[LAK on r2SCAN geometries] amorphous Ga-Zn oxide (Ga:Zn = 1:1), O atom (bonded to 2 Ga and 1 Zn; 3.08 Å from the defect) at an O vacancy (charge +2; the missing O was bonded to 1 Ga and 2 Zn; nearest metals Ga at 2.3 Å, Zn at 2.4 Å, Zn at 2.9 Å, Ga at 2.9 Å and Ga at 3.1 Å) (remark: such values missed their lab check; a learned potential made the glass): quadrupole coupling C_Q of ¹⁷O = 6.05 MHz